Calculated properties

At the PET-MAD (a learned potential that was trained on r²SCAN), at its own relaxed structure and not DFT's level, AlB2-type B2Y (space group P6/mmm) shows a ΔE_f of -0.65 eV atom⁻¹.
According to rVV10, orthorhombic CaO3Sn has a lattice parameter a of 5.769 Å, a b-axis length of 8.005 Å and a unit-cell parameter c of 5.582 Å. In experiments on it, a = 3.93 Å (perovskite, cubic perovskite cell, on the paper's own axes).
At the r2SCAN meta-GGA level, NaCl-type LaS (remark: the same as its TO mode, since it is a metal in this method) shows a LO phonon frequency at Γ of 258 cm^-1.
At the PBE+D3 level, Rh3Sc (space group Pm-3m) shows a net magnetization of 0.00 μ_B/atom.